Simulation summary

Sr3CuAu3 [C2/m] by r2SCAN => volume 27 Å³ per atom
La₂Cu₃AuSn₄ [P4̄m2] by r2SCAN => volume 22 Å³ per atom
Hf₃Co₂RhAl₃ [P6̄2m] by r2SCAN => volume 16 Å³ per atom
Ag₂MgAlS₄ [I4̄] by r2SCAN => volume 22 Å³ per atom